Computed values

r²SCAN+D4 run on rhombohedral BrHLa (R3̄m) finished: bulk modulus B0 = 25 GPa
r²SCANh run on tetragonal Ca₁₆Ge₁₅N₃₂Si (I4̄) finished: theoretical band gap = 4.19 eV
DFT (LDA) run on trigonal intermetallic NiAuSn₂ (P3̄m1) finished: modulus of rigidity (G) = 43 GPa, Young's modulus E = 117 GPa
r²SCAN+rVV10 run on Sr2Zn2As3 (C2/m), neutral Zn vacancy finished: change in net spin moment caused by a single vacancy = 0.00 μ_B